Formula  Space group  System  Functional  Result
Ti2AlC  P6_3/mmc  vacancy-mediated Zn diffusion, Al-site substitutional–vacancy pair, vacancy also on the Al site  r2SCAN  magnetic moment of Zn (at the transition state) 0 μB; relaxation volume (at the transition state) 1.6 Å³; shortest Zn-Ti distance (at the transition state) 2.85 Å; shortest Zn-Al distance (at the transition state) 2.99 Å
NbSi2  P6_222  Zn_i migration  r2SCAN  magnetic moment of Zn (at the transition state) 0 μB; relaxation volume (at the transition state) 18.0 Å³; shortest Zn-Si distance (at the transition state) 2.19 Å; shortest Zn-Nb distance (at the transition state) 2.52 Å